Crystal, Space group, System, Method, Mean surface energy [J/m²], Mean tensile surface stress averaged over directions [N/m]
(110)-oriented ordered In0.75Al0.25As surface, P-43m, "top layer As, then 2 In and, on the other side, top layer InAlAs2, then As", r²SCAN+rVV10, 0.75, 0.6
MgCo6P4, P-6m2, "(20-21) surface, ending in CoP over Co and, on the other side, ending in P over 2 P", r2SCAN, 1.66, 2.4
(001)-oriented MnMoAs2 surface, Pmn2_1, "top layer a half-occupied layer of As, then Mo and, on the other side, top layer a half-occupied layer of As, then As and Mn", r2SCAN, 1.22, -0.5
Cu4CdZnSn2S8, P-42m, "(102) surface, ending in half a plane of S over Cu2ZnSnS2 and, on the other side, ending in half a plane of S over Cu2CdSnS4", r2SCAN, 0.58, 0.4